DFT results

SrMgF$_4$ (Cmc2$_1$); the Bethe-Salpeter equation for an X-ray absorption spectrum (on r2SCAN's bands) (remark: at one of F's 4 sites); BSE absorption cross-section at the first F K-edge peak: 1.50 Mb
Ni2In-type CaF2 (P63/mmc); the Bethe-Salpeter equation for an X-ray absorption spectrum (on r2SCAN's bands) (remark: at one of F's 2 sites); BSE absorption cross-section at the first F K-edge peak: 1.79 Mb
SrYF$_5$ (C2/c); the Bethe-Salpeter equation for an X-ray absorption spectrum (on r2SCAN's bands) (remark: at one of F's 3 sites); BSE absorption cross-section at the first F K-edge peak: 0.51 Mb
Na$_2$LiBe$_2$F$_7$ (P-42$_1$m), element: F, site: F2; the Bethe-Salpeter equation for an X-ray absorption spectrum (on r2SCAN's bands) (remark: at one of F's 3 sites); BSE absorption cross-section at the first F K-edge peak: 1.68 Mb